With LDA, we obtain for rhombohedral MgSiCl6 (R-3, no. 148) (remark: doubtful: it includes the strain energy of another functional's geometry) an energy of formation of -1.57 eV per atom.
Calculations on rhombohedral BiSnNi (R-3m, no. 166) with r2SCAN+rVV10 (remark: doubtful: it includes the strain energy of another functional's geometry) yield an energy of formation of -0.06 eV per atom.
With PET-OMat-S+D3(BJ) (machine-learned potential), we obtain for orthorhombic Zn3PbSe2Te2 (Pmm2, no. 25) an energy of formation of -0.39 eV per atom.
With LDA, we obtain for rhombohedral WCr4C4N (R-3m, no. 166) (remark: doubtful: it includes the strain energy of another functional's geometry) an energy of formation of -0.03 eV per atom.
Calculations on In4Bi (P-3m1) with OFR2 yield an energy of formation of 0.04 eV per atom.
With vdW-DF3-opt1, we obtain for orthorhombic CdPb3Se4 (Amm2, no. 38) (remark: doubtful: it includes the strain energy of another functional's geometry) an energy of formation of -0.47 eV per atom.
With HSE06, we obtain for hexagonal ordered BaAuAs0.5Sb0.5 (P-6m2, no. 187) (remark: doubtful: it includes the strain energy of another functional's geometry) an energy of formation of -1.03 eV per atom.
Calculations on tetragonal CuNiCo5 (I4mm, no. 107) with AM05 (remark: doubtful: it includes the strain energy of another functional's geometry) yield an energy of formation of 0.06 eV per atom.
With r2SCAN+D3(BJ), we obtain for orthorhombic VS2 (vanadium disulfide) (Fmm2, no. 42) an energy of formation of -1.10 eV per atom.
Calculations on orthorhombic ordered Sn0.5Ge0.125Si0.375 (Amm2, no. 38) with r²SCAN yield an energy of formation of 0.11 eV per atom.
With MACE-MPA-0 (machine-learned potential), we obtain for tetragonal Ga6NiEu (P4/mmm, no. 123) an energy of formation of -0.42 eV per atom.
Calculations on rhombohedral GaAlInPtSc4 (R3m, no. 160) with MS-PBEl (remark: doubtful: it includes the strain energy of another functional's geometry) yield an energy of formation of -0.69 eV per atom.